When the reaction Ta-N + H2 → Ta-H + H-N of one molecule with one Ta-N bond in Ta₃N₅ (amorphous) (at one 2.2 Å bond picked for a low transition state, with the attacked Ta bonded to 6 N, and the leaving N to 4 Ta at angles of 96°, 98° and 160° to the bond, at the transition state) is calculated with r2SCAN+rVV10 (remark: a learned potential made the glass; the attacked bond doesn't fully break), the net atomic charge on the attacked Ta (Bader) is 2.56 e, the AIM charge on the departing nitrogen atom is -1.52 e, the Bader charge q of the attacking H from the incoming molecule is -0.33 e and the partial charge (Bader) on the transferred H is 0.25 e.